Computed values

According to r²SCAN on r²SCAN+rVV10 geometries, the reaction Si-Si + H2 → Si-H + H-Si of one molecule with one Si-Si bond in hydrogenated amorphous silicon, with 10% H (modelled as H12Si108) (lowest found in a search over such bonds) (remark: barely checked against measurements; a learned potential made the glass; some cells of the glass have a lower form; probably about 0.2 eV too low, to judge by coupled cluster on molecules) has a transition-state energy relative to the gas-phase molecule and pristine glass of 0.94 eV.
At the PBEsol + Boltzmann transport level, hcp Ru(11-20) after random deposition of 7.5 C atoms per nm² and a subsequent anneal (configurational average (2 samples), supercell area A = 80 Å²) (remark: the same calculation in r2SCAN missed its lab check) shows a surface diffuseness 1 − p (0 = fully specular) of 0.822, a surface-scattering contribution to the resistivity–thickness product per surface, thick-film limit, averaged over current directions of 6.35 μΩ cm nm, a dρ/d(1/t) per surface in the thick-film limit, J ∥ [0001] of 3.58 μΩ cm nm and a dρ/d(1/t) per surface in the thick-film limit, J ∥ [1-100] of 9.14 μΩ cm nm.
According to rev-vdW-DF2, C2H5 adsorbate on the silicon-terminated (111) face of TiSi2 in the C54 structure has a d_min(C–Si), adsorbate C to surface Si of 1.92 Å, a largest C-H bond length inside the adsorbate of 1.13 Å and an intra-adsorbate C–C bond length of 1.53 Å.
At the optB88-vdW//rev-vdW-DF2 level, the bond-breaking step that turns adsorbed CH3NH2 into adsorbed CH3NH plus hydrogen adatom on Co/Si-terminated CoSi(100) (remark: not checked against measurements) shows a reaction energy with each species adsorbed separately of 0.07 eV.
At the r2SCAN level, one additional F atom incorporated in an amorphous TaN matrix (in one cell, at the highest saddle of the easiest endless path, with nearby atoms Ta 2.07, N 2.21, N 2.22, N 2.22, Ta 2.22 Å away) (remark: a learned potential made the glass) shows a Bader atomic charge q(F) of -0.75 e, an estimated fluorine partial volume v_F of 6.6 Å3 and a maximum host-atom displacement (N atom) of 0.36 Å.
According to ωB97X-D3(BJ), gaseous CHFCl2 (name: dichlorofluoromethane) has a net Hirshfeld charge on the C atom of 0.08 e, a net Hirshfeld charge on the H atom of 0.07 e, a net Hirshfeld charge on the F atom of -0.08 e and a Hirshfeld net atomic charge on each chlorine of -0.03 e.
At the r²SCAN+rVV10 level, MoOCl4 adsorbed on amorphous Al2O3 with no terminating surface groups (supercell area of 1.11 nm²) (remark: one patch of a glass that a learned potential made; the adsorbed molecule has a nearly broken bond) shows an E_ads of the molecule (negative = bound) of -2.37 eV.
According to rev-vdW-DF2, the dissociation step *CCHCHCCO → *CCHCHC + *CO on the (211) facet of Rh (remark: this method missed its lab check) has an intrinsic activation energy of the surface step, from the adsorbed reactant of 0.51 eV.
At the RPBE level, Cu2Al3 (space group P-3m1) (remark: not checked against measurements) shows a square of the intraband plasma energy along the a axis of 40.3 eV² and a square of the intraband plasma energy along the c axis of 33.8 eV².
According to HSE06 on r²SCAN geometries, an O atom (bonded to 4 In; 2.76 Å from the defect) at interstitial H (charge -1; as a hydroxyl; nearest metals In at 2.4 Å, In at 2.5 Å, In at 2.6 Å, In at 2.8 Å and In at 3.1 Å) in In2O3 with an amorphous structure (remark: such values missed their lab check; a learned potential made the glass; the structure isn't a minimum in HSE06; metals trap two of the electrons, and in HSE06 such forms are almost never as stable as charge +1; includes a lasting rearrangement of the glass) has a ¹⁷O quadrupole coupling C_Q (eQV_zz/h) of 5.95 MHz.
At the RPBE//rev-vdW-DF2 level, SiH3CH2CHCH2* → SiH2CH2CHCH2* + H* on the Si-terminated CoSi2(111) surface (remark: the reactant is unbound in this method, so this means little) shows an intrinsic activation energy of the surface step, from the adsorbed reactant of 0.77 eV.
At the r²SCAN+rVV10 level, an inhibitor layer of hexamethyldisilazane (bound by SiMe3(NHSiMe3) → Si2C6H18N* + ½ H2) on bare W(110) slab (supercell area of 1.48 nm²) (remark: this method missed its lab check on layers' densities and losses; a molecule has in effect broken; its electronic state is in doubt) shows a differential adsorption reaction energy per molecule, 2 → 2.7 molecules/nm² (negative = exothermic) of 0.18 eV.
At the r2SCAN level, a Ga atom (bonded to 4 O; 3.61 Å from the defect) at interstitial H (charge -1; as a hydroxyl; nearest metals Zn at 2.5 Å, Zn at 2.7 Å, Zn at 2.8 Å, Ga at 2.9 Å and Ga at 3.0 Å) in amorphous Ga-Zn oxide (Ga:Zn = 1:2) (remark: not checked against measurements; a learned potential made the glass; it may ionize in a larger cell; metals trap two of the electrons, and in HSE06 such forms are almost never as stable as charge +1; without the cell's charged background, about 0.2 eV higher per unit of positive charge; with the core hole its sign may differ) shows a Ga 1s binding energy shift without final-state effects, relative to the Ga average in the defect-free film of -0.27 eV and an initial-state Ga 1s core-level shift (CLS) from the same atom's binding energy in the pristine structure of -0.04 eV.
At the r²SCAN+rVV10 level, the reaction O-H* + WF6 → O-WF5* + HF (first ligand exchange) on Ge(100)-(2×1), with one OH and one H on each dimer, and every OH on the same side of the row (1.28 nm² cell) (remark: not checked against measurements) shows a reactant adsorption energy (negative if bound) of -0.92 eV, a ΔE_rxn from the separated reactants to the separated products of -0.63 eV, a reaction energy ΔE, separated reactants → adsorbed products (before desorption) of -1.29 eV and a desorption energy of the gaseous product of 0.66 eV.
According to r²SCAN+rVV10, HCl/SiO2(0001) (α-quartz, 2.8 molecules nm⁻² adsorbed on the clean siloxane-bridged surface) (cell area 1.44 nm²) (remark: a rebuilt layer, which a real surface needn't reach) has a ⟨q_Bader⟩ before modification, surface O sites taking up 1 added H of -1.68 e, a q_O from Bader analysis, averaged over surface O with 1 bonded added H, after modification of -1.49 e, a ⟨d(O–Si)⟩ of the intact back bonds before modification for surface O bonded to 1 of the added H atoms of 1.622 Å and a mean bond distance from surface O carrying 1 added H to its back-bonded Si neighbors, intact bonds, after modification of 1.611 Å.
According to RPBE//r²SCAN+rVV10, the etch step (*Si)2(*SiF)GeF + HF(g) → (*Si)2GeF2 + *SiHF (HF breaking the Ge-Si dimer bond) on Si0.5Ge0.5(100)-(2×1) with one F per dimer atom (one Ge at the site coordinated before the step to F at 1.74 Å and Si at 2.40, 2.41 and 2.46 Å, 1.22 nm² simulation cell) (remark: not checked against measurements; one random arrangement of the alloy) has a reactant adsorption energy before reaction (negative means binding) of -0.01 eV and a reaction energy relative to the separated reactants of -0.18 eV.